At the DFT-LDA level, anatase TiO2 with 2 Er for Ti and 1 O vacancy in 8 formula units (lowest arrangement found, stress-free, space group P1, the ideal anatase cell's axes a ≤ b) (remark: not checked against measurements; the anatase cell is probably only metastable) shows a largest departure of a unit-cell angle from 90° of 16.2 degrees.